## In2SeS, two-dimensional crystal
PBE results
a: 3.988 Å
mean nearest-neighbour (NN) spacing: 2.611 Å
out-of-plane distance between the outermost atoms: 5.274 Å
min. In–1NN distance: 2.567 Å
longest In–neighbour distance in the first coordination sphere: 2.817 Å

## TiGeSiO6 in P2, -2% uniaxial strain along [010]
r2SCAN results
a: 5.318 Å
lattice constant b: 5.812 Å
length of lattice vector c: 5.467 Å
density: 2.721 g/cc
mean nearest-neighbour (NN) spacing: 1.675 Å
min. Si–1NN distance: 1.612 Å

## rhombohedral Hf2Zr3Al in R32, #155
PBEsol results
a: 5.433 Å
length of lattice vector c: 14.82 Å
density: 8.649 g/cc
mean nearest-neighbour (NN) spacing: 3.026 Å

## Mo2SSe3 in P-6m2
PBE+D3(BJ) results
a: 3.244 Å
length of lattice vector c: 25.13 Å
density: 6.682 g/cc
mean nearest-neighbour (NN) spacing: 2.486 Å
min. Se–1NN distance: 2.521 Å
longest Se–neighbour distance in the first coordination sphere: 2.529 Å

## Ga5AlP6 in Cm, +4.5% biaxial strain in the (001) plane
PBEsol results
a: 14.92 Å
lattice constant b: 4.012 Å
length of lattice vector c: 8.890 Å
density: 3.654 g/cc
mean nearest-neighbour (NN) spacing: 2.375 Å
min. Ga–1NN distance: 2.353 Å

## 10H-ZnS in P63mc, -1% uniaxial strain along [1-100]
PBEsol results
a: 3.761 Å
length of lattice vector c: 31.00 Å
density: 4.231 g/cc
mean nearest-neighbour (NN) spacing: 2.313 Å
min. S–1NN distance: 2.313 Å
longest S–neighbour distance in the first coordination sphere: 2.321 Å
expt.: unstrained ZnS (wurtzite 10H, P63mc): a = 3.824, c = 31.2 Å; unstrained ZnS (wurtzite, P63mc): density = 4.0859 g/cm³ (298 K, X-ray diffraction)

## monoclinic CdZn5S6 in Cm, #8
PBE results
a: 20.35 Å
lattice constant b: 3.892 Å
length of lattice vector c: 6.395 Å
density: 4.141 g/cc
mean nearest-neighbour (NN) spacing: 2.370 Å
β angle of the conventional unit cell: 90.07 degrees

## orthorhombic Ca3SiSe in Imma, #74
r2SCAN results
a: 7.418 Å
lattice constant b: 11.40 Å
length of lattice vector c: 7.312 Å
density: 2.441 g/cc
mean nearest-neighbour (NN) spacing: 2.849 Å
min. Si–1NN distance: 2.914 Å

## CaMg9Co2 in P6/mmm, +1.6% uniaxial strain along [1-100]
PBEsol results
a: 8.879 Å
length of lattice vector c: 3.926 Å
density: 2.358 g/cc
mean nearest-neighbour (NN) spacing: 2.718 Å
min. Mg–1NN distance: 2.546 Å
longest Mg–neighbour distance in the first coordination sphere: 3.300 Å

## tetragonal ScTaO4 in P-4m2, #115, pressurized to 10 GPa
PBEsol results
a: 3.446 Å
length of lattice vector c: 5.029 Å
density: 8.061 g/cc
mean nearest-neighbour (NN) spacing: 2.007 Å
min. Ta–1NN distance: 1.975 Å
longest Ta–neighbour distance in the first coordination sphere: 1.975 Å

## monoclinic MgZn2O3 in Cm, #8, under biaxial strain of +1.2% in the (100) plane
r2SCAN results
a: 11.64 Å
lattice constant b: 3.296 Å
length of lattice vector c: 7.734 Å
density: 4.696 g/cc
mean nearest-neighbour (NN) spacing: 1.976 Å
min. Zn–1NN distance: 1.975 Å

## rhombohedral Sc3Al2N5 in R-3m, #166, under biaxial strain of -1.5% in the (0001) plane
PBEsol results
a: 3.013 Å
length of lattice vector c: 37.32 Å
density: 4.396 g/cc
mean nearest-neighbour (NN) spacing: 2.118 Å
min. Sc–1NN distance: 2.182 Å
longest Sc–neighbour distance in the first coordination sphere: 2.184 Å

## RhAl3 in Pm-3m, -1% uniaxial strain along [111]
PBEsol results
a: 3.847 Å
density: 5.361 g/cc
mean nearest-neighbour (NN) spacing: 2.708 Å
min. Rh–1NN distance: 2.708 Å
longest Rh–neighbour distance in the first coordination sphere: 2.733 Å
average lateral strain: 0.328 %

## trigonal Ge2SbAlTe5 in P3m1, #156, under biaxial strain of +2% in the (0001) plane
rev-vdW-DF2 results
a: 4.267 Å
length of lattice vector c: 16.51 Å
density: 5.945 g/cc
mean nearest-neighbour (NN) spacing: 2.929 Å
min. Te–1NN distance: 2.818 Å
longest Te–neighbour distance in the first coordination sphere: 3.250 Å

## orthorhombic AlB3P4 in Imm2, #44, pressurized to 2 GPa
PBE+D3(BJ) results
a: 3.317 Å
lattice constant b: 12.74 Å
length of lattice vector c: 5.964 Å
density: 2.415 g/cc
mean nearest-neighbour (NN) spacing: 1.902 Å
average first-shell bond length around the P site: 1.903 Å

## monoclinic AlScO3 in C2/m, #12, pressurized to 12 GPa
PBE results
a: 13.17 Å
lattice constant b: 2.958 Å
length of lattice vector c: 5.636 Å
density: 4.120 g/cc
mean nearest-neighbour (NN) spacing: 1.906 Å
Al-site bond length averaged over the 7 nearest neighbours: 2.098 Å
expt.: AlScO3 (perovskite, Pnma) at ambient pressure: density = 4.28 g/cm³